{"compound": "(Sr, F)-codoped TiO₂ in the α-PbO₂ structure (1 Sr_Ti + 2 F_O in 16 f.u.)", "system": "fully optimized lattice, most stable atomic arrangement found", "method": "r2SCAN+rVV10", "remark": "this method missed its lab check; the rutile cell can't hold a distortion that may lower it; the α-PbO2-type cell is partly reconstructed; these methods wrongly put other TiO2 phases below rutile; the α-PbO2-type cell's phonons weren't tested", "E − E_rutile [meV per formula unit]": -47.9}
{"compound": "α-PbO2-type TiO2 with 4 Ta for Ti and 1 Ti vacancy in 16 formula units", "system": "fully optimized lattice, most stable atomic arrangement found", "method": "LDA", "remark": "the same calculation in r2SCAN+rVV10 missed its lab check; the rutile cell can't hold a distortion that may lower it; these methods wrongly put other TiO2 phases below rutile; the α-PbO2-type cell's phonons weren't tested", "E − E_rutile [meV per formula unit]": -13.3}
{"compound": "Al/Sb-substituted TiO₂ with the α-PbO₂ crystal structure (1 Ti-site Al and 1 Ti-site Sb per 16 f.u.)", "system": "fully optimized lattice, most stable atomic arrangement found", "method": "PBEsol", "remark": "the same calculation in r2SCAN+rVV10 missed its lab check; these methods wrongly put other TiO2 phases below rutile; the α-PbO2-type cell's phonons weren't tested", "E − E_rutile [meV per formula unit]": -6.3}
{"compound": "Ti-site-substituted TiO₂ of α-PbO₂ type containing 2 Si per 8-formula-unit cell", "system": "one special quasirandom structure, stress-free", "method": "r2SCAN+rVV10", "remark": "this method missed its lab check; these methods wrongly put other TiO2 phases below rutile; the α-PbO2-type cell's phonons weren't tested", "E − E_rutile [meV per formula unit]": -25.6}